O in a subsurface interstitial site below the mixed Si–Ti terminated (131) face of C54-phase TiSi$_{2}$, axes a < b < c, the most weakly bound atom of an adsorbed layer of 5.4 O atoms/nm² (4 per cell), with the others left on the surface, most stable site up to 2.15 Å deep; r2SCAN+rVV10 on rescaled rev-vdW-DF2 geometries (remark: the same calculation in rev-vdW-DF2 missed its lab check on pure metals; metastable, as a structure with another adatom moved lies lower); energy relative to the adsorbed state O* 1.87 eV
O incorporated interstitially just under the mixed Al–Ru termination of RuAl(110), least strongly bound atom of the O adlayer (10.5 nm⁻², 8 per cell), lowest-energy site at a depth of up to 2.15 Å, other adatoms remaining on the surface; r2SCAN+rVV10 on rescaled rev-vdW-DF2 geometries (remark: the same calculation in rev-vdW-DF2 missed its lab check on pure metals; the slab may have a lower magnetic state); energy relative to the adsorbed state O* 0.78 eV
subsurface O interstitial in W(110), O coverage 10.5 atoms/nm² (6 per cell), most weakly bound atom at its most stable site 2.15–4.3 Å below the surface, the rest staying adsorbed; BEEF-vdW on rescaled rev-vdW-DF2 geometries (remark: the same calculation in rev-vdW-DF2 missed its lab check on pure metals); energy relative to the adsorbed state O* 4.69 eV